## orthorhombic NbWMo$_2$ (Immm), (010) face, 9.0 Å film
DFT-HSE06 results
computed band gap: 0.0 eV

## SrRh2 (P63/mmc)
DFT (LDA) results
computed band gap: 0.0 eV
measured: SrRh2 (C15, Fd-3m): band gap = 0 eV (a metal, no gap)

## VPt3 (P63/mmc), (0001) surface, 4.5 Å film
AM05 results
computed band gap: 0.0 eV

## tetragonal W$_8$Ru (I4/mmm), (100) face, 9.4 Å film
DFT (LDA) results
computed band gap: 0.0 eV

## triclinic Sc$_2$Zr$_3$Co$_2$ (P$\bar{1}$)
DFT-r2SCAN results
computed band gap: 0.0 eV

## monoclinic InGa$_4$BAs$_6$ (Pm)
DFT-HSE06 results
computed band gap: 0.8 eV

## SnSi3 (Imm2), (010) surface, 6.6 Å film, hydrogen-capped
r²SCAN+rVV10 results
computed band gap: 0.9 eV

## HgCd2 (I4/mmm), (001) surface, 8.7 Å film
DFT (LDA) results
computed band gap: 0.0 eV

## monoclinic Sc$_2$Sb$_2$Se$_3$Te$_3$ (Cm), two-dimensional crystal, 3 layers
r²SCAN+D3(BJ) results
computed band gap: 0.0 eV

## hexagonal Y$_2$PtAs$_2$ (P6$_3$mc), (10$\bar{1}$0) face, 14.7 Å film
DFT-r2SCAN results
computed band gap: 0.0 eV

## monoclinic Zr$_2$VCo$_2$Cu (C2/m)
DFT-HSE06 results
computed band gap: 0.0 eV

## cubic Sr$_2$CoVO$_6$ (Fm$\bar{3}$m)
DFT-PBEsol results
computed band gap: 0.2 eV

## orthorhombic Zr$_2$CoSi (Pmc2$_1$)
DFT-PBEsol results
computed band gap: 0.0 eV

## tetragonal Cu$_2$InAlTe$_4$ (I$\bar{4}$2m)
DFT-r2SCAN results
computed band gap: 0.6 eV

## RbLiZnO2 (I-4m2)
HISS results
computed band gap: 4.7 eV

## orthorhombic RhPtPd$_2$Ga$_2$ (Pmc2$_1$), (110) face, 3.6 Å film
DFT-HSE06 results
computed band gap: 0.0 eV